one Sr atom on a free-standing octahedral (1T) TiS₂ monolayer missing one S atom from the upper face and a nearest S atom from the lower face by r2SCAN+rVV10 (remark: not checked against measurements; the empty opening is metastable) -> Eb for penetration through the sheet, from the landing site 1.95 eV
one Cs atom on substrate-free monolayer 1H-WS₂ with a W-centred vacancy including three of its first-shell S atoms (cut from the top face) by rev-vdW-DF2 on r2SCAN+rVV10 geometries (remark: not checked against measurements) -> Eb(top→bottom) through the sheet, referenced to the landing site 5.14 eV, through-sheet diffusion barrier from below, starting at the landing site 5.17 eV
one F atom on freestanding graphene bearing a divacancy whose 4 pore-rim carbon atoms have been exchanged for N by HSE06-D3(BJ) on r2SCAN+rVV10 geometries (remark: r2SCAN+rVV10 missed the one such barrier measured; the atom probably desorbs more easily than it passes; partly strain, at r2SCAN+rVV10's lattice constant) -> ΔE‡ for passage through the sheet (from the landing site) 2.02 eV
one S atom on suspended monolayer hexagonal BN with a single B vacancy, its 3 rim atoms substituted with O by HSE06-D3(BJ) on r2SCAN+rVV10 geometries (remark: r2SCAN+rVV10 missed the one such barrier measured; bonds of the sheet break open; the atom probably desorbs more easily than it passes; partly strain, at r2SCAN+rVV10's lattice constant) -> ΔE‡ for passage through the sheet (from the landing site) 2.55 eV
single Cd adatom on free-standing graphene with a divacancy whose reconstruction gives three five-membered and three seven-membered rings by rev-vdW-DF2 on r2SCAN+rVV10 geometries (remark: not checked against measurements) -> Eb for penetration through the sheet, from the landing site 7.27 eV
one niobium atom on an unsupported 1H-WS₂ monolayer with two neighbouring sulfur vacancies on the upper side by rev-vdW-DF2 on r2SCAN+rVV10 geometries (remark: not checked against measurements; from below, a trap on the path costs more to leave) -> Eb(top→bottom) through the sheet, referenced to the landing site 4.06 eV, through-sheet diffusion barrier from below, starting at the landing site 0.66 eV
one S atom on suspended graphene with a hexavacancy whose 6 rim carbons are each passivated by one H by HSE06-D3(BJ) on r2SCAN+rVV10 geometries (remark: r2SCAN+rVV10 missed the one such barrier measured; a trap on the path costs more to leave; partly strain, at r2SCAN+rVV10's lattice constant) -> ΔE‡ for passage through the sheet (from the landing site) 1.39 eV
1H-MoTe₂ monolayer, free-standing, with one top-side Te point vacancy and one Zn atom by r2SCAN+rVV10 (remark: not checked against measurements; assumes that the spin changes freely) -> Eb(top→bottom) through the sheet, referenced to the landing site 2.84 eV, through-sheet diffusion barrier from below, starting at the landing site 1.17 eV
one gallium atom on an unsupported 1H-WS₂ monolayer with two neighbouring sulfur vacancies on the upper side by r2SCAN+rVV10 (remark: not checked against measurements) -> Eb(top→bottom) through the sheet, referenced to the landing site 3.87 eV, through-sheet diffusion barrier from below, starting at the landing site 3.47 eV
one B atom on free-standing monolayer 1H-WS₂ lacking two S atoms, one from each face and as near each other as possible by RPBE-D3(0) on r2SCAN+rVV10 geometries (remark: r2SCAN+rVV10 missed the one such barrier measured; bonds of the sheet break open; only between two bound sites, not for getting free; leaving the opening costs more; partly strain, at r2SCAN+rVV10's lattice constant) -> ΔE‡ for passage through the sheet (from the landing site) 0.82 eV
one Cl atom on freestanding graphene bearing a divacancy whose 4 pore-rim carbon atoms have been exchanged for N by r2SCAN+rVV10 (remark: r2SCAN+rVV10 missed the one such barrier measured; a lower site may be missing; the atom probably desorbs more easily than it passes) -> ΔE‡ for passage through the sheet (from the landing site) 3.05 eV
one Br atom on free-standing graphene with a four-atom hole (one C and its three neighbours) whose 6 rim atoms each carry one H by r2SCAN+rVV10 (remark: r2SCAN+rVV10 missed the one such barrier measured; the atom probably desorbs more easily than it passes) -> ΔE‡ for passage through the sheet (from the landing site) 2.17 eV
Hf adatom on free-standing 1H-MoSe₂ monolayer with a MoSe_6 vacancy, one Mo removed with all six nearest Se by HSE06+rVV10 on r2SCAN+rVV10 geometries (remark: not checked against measurements; the empty opening is metastable; a trap on the path costs more to leave; leaving the opening costs more; this method shows no barrier at that structure) -> Eb for penetration through the sheet, from the landing site -0.08 eV
single Nb atom on freestanding GaSe monolayer with one Se vacancy in the top Se layer by RPBE on r2SCAN+rVV10 geometries (remark: not checked against measurements; a trap on the path costs more to leave; from below, a trap on the path costs more to leave; assumes that the spin changes freely; leaving the opening costs more; this method shows no barrier at that structure) -> through-sheet diffusion barrier from below, starting at the landing site -0.11 eV
Ta adatom on freestanding 1H-MoS₂ (monolayer, ε = 6% biaxial tension) with one S vacancy on each side, nearest to each other by r2SCAN+rVV10 (remark: not checked against measurements; leaving the opening costs more) -> Eb for penetration through the sheet, from the landing site 1.31 eV
single Ca atom on free-standing monolayer 1H-MoTe₂ with one Te of the top layer substituted by O by r2SCAN+rVV10 (remark: not checked against measurements) -> Eb(top→bottom) through the sheet, referenced to the landing site 3.51 eV, through-sheet diffusion barrier from below, starting at the landing site 1.89 eV
Cd adatom on a free-standing 1T-HfSe₂ monolayer containing a single top-layer Se vacancy by rev-vdW-DF2 on r2SCAN+rVV10 geometries (remark: not checked against measurements; assumes that the spin changes freely) -> Eb(top→bottom) through the sheet, referenced to the landing site 2.92 eV, through-sheet diffusion barrier from below, starting at the landing site 2.04 eV
Sr single atom on pristine GaSe monolayer, free-standing by RPBE on r2SCAN+rVV10 geometries (remark: not checked against measurements) -> Eb for penetration through the sheet, from the landing site 2.40 eV
In adatom on freestanding perfect graphene, biaxially stretched by 2% by HSE06+rVV10 on r2SCAN+rVV10 geometries (remark: not checked against measurements) -> Eb for penetration through the sheet, from the landing site 11.75 eV
one Nb atom on a free-standing octahedral (1T) PtSe₂ monolayer missing one Se atom from the upper face and a nearest Se atom from the lower face by RPBE on r2SCAN+rVV10 geometries (remark: not checked against measurements; may not be converged; a trap on the path costs more to leave) -> Eb for penetration through the sheet, from the landing site 1.10 eV
system of one P atom and a single unsupported 1H-WS₂ sheet without defects by RPBE-D3(0) on r2SCAN+rVV10 geometries (remark: r2SCAN+rVV10 missed the one such barrier measured; the atom probably desorbs more easily than it passes; partly strain, at r2SCAN+rVV10's lattice constant) -> ΔE‡ for passage through the sheet (from the landing site) 4.14 eV
one Ga atom on free-standing monolayer 1H-TaS2 with O in place of one S of the upper face by RPBE on rev-vdW-DF2 geometries (remark: not checked against measurements) -> Eb(top→bottom) through the sheet, referenced to the landing site 4.28 eV, through-sheet diffusion barrier from below, starting at the landing site 4.33 eV
one Ca atom on free-standing monolayer 1H-NbS2 with one S vacancy in the upper face by rev-vdW-DF2 (remark: not checked against measurements) -> Eb(top→bottom) through the sheet, referenced to the landing site 3.95 eV, through-sheet diffusion barrier from below, starting at the landing site 3.95 eV
one Sr atom on a free-standing octahedral (1T) HfSe₂ monolayer missing one Se atom from the upper face and a nearest Se atom from the lower face by r2SCAN+rVV10 (remark: not checked against measurements; the empty opening is metastable) -> Eb for penetration through the sheet, from the landing site 1.55 eV, penetration barrier through the sheet from the most stable site 1.58 eV